With HSE06, we obtain for RhPdGa [I4mm, No. 107] an average DOS within approximately ±0.4 eV of the Fermi level of 0.410 states/eV per atom.

Calculations on TaPd3 [P63/mmc] with PBEsol yield an average DOS within approximately ±0.4 eV of the Fermi level of 0.458 states/eV per atom, a Voigt–Reuss–Hill shear modulus of 98.84 GPa, an isotropic Young's modulus in the Voigt–Reuss–Hill (VRH) scheme of 260.3 GPa, a second-order elastic constant C11 of 408.1 GPa, a second-order elastic constant C12 of 167.2 GPa and a second-order elastic constant C13 of 144.7 GPa.

With r2SCAN+SOC, we obtain for a neutral Al vacancy in Hf2Ti2Al3 [Cmmm] (28-atom cell) an average DOS within approximately ±0.4 eV of the Fermi level of 0.621 states/eV per atom.

Calculations on a neutral Pd-on-P antisite in MgPd3P [P-1] (30-atom cell) with optPBE-vdW yield an average DOS within approximately ±0.4 eV of the Fermi level of 0.412 states/eV per atom.

Calculations on Ti2MoPd [Fm-3m, No. 225] with mBEEF yield an average DOS within approximately ±0.4 eV of the Fermi level of 0.530 states/eV per atom.

Calculations on Hf5VAg4 [Cmmm, No. 65] with PBEsol yield an average DOS within approximately ±0.4 eV of the Fermi level of 0.912 states/eV per atom, a spin polarization ratio near the Fermi energy of -4.28 % and a highest spin moment of any atom of 0.715 Bohr magnetons.

With TPSS, we obtain for W3MoGe2Si6 [Pm, No. 6] an average DOS within approximately ±0.4 eV of the Fermi level of 0.143 states/eV per atom.

With PBEsol, we obtain for V_Cu⁰ (next to 4 In and 8 Ni) in Ni5Cu3In4 [P2/m, No. 10] (24-atom cell) an average DOS within approximately ±0.4 eV of the Fermi level of 0.533 states/eV per atom.

With r²SCAN, we obtain for Ga_Au in Au12Ge [Im-3, No. 204] (1 in 24) an average DOS within approximately ±0.4 eV of the Fermi level of 0.308 states/eV per atom.

Calculations on H_i⁰ in BaIrGa2 [P6_3/mmc, No. 194] (32-atom cell) with r2SCAN+SOC yield an average DOS within approximately ±0.4 eV of the Fermi level of 0.583 states/eV per atom.

With LDA, we obtain for Ag6NiF8 [R-3, No. 148] an average DOS within approximately ±0.4 eV of the Fermi level of 0.354 states/eV per atom, a spin polarization ratio near the Fermi energy of -54.15 % and a highest spin moment of any atom of 1.647 Bohr magnetons.

With r²SCAN, we obtain for In_i⁰ in ZrPdIn2 [P4/mmm, No. 123] (32-atom cell) an average DOS within approximately ±0.4 eV of the Fermi level of 0.417 states/eV per atom.

With vdW-DF, we obtain for Sr2MgIn7 [P-4m2] an average DOS within approximately ±0.4 eV of the Fermi level of 0.314 states/eV per atom.

With SCAN+rVV10, we obtain for MgY2MnB [P4/mmm, No. 123] (remark: doubtful: the average over energy may be far from the value at the Fermi level itself, and can even change the other way) an average DOS within approximately ±0.4 eV of the Fermi level of 0.465 states/eV per atom.

Calculations on RhPtPd6 [P4/mmm, No. 123] with HSE06 yield an average DOS within approximately ±0.4 eV of the Fermi level of 1.150 states/eV per atom.

Calculations on TiNb6Ga [Amm2, No. 38] with SOGGA yield an average DOS within approximately ±0.4 eV of the Fermi level of 1.053 states/eV per atom.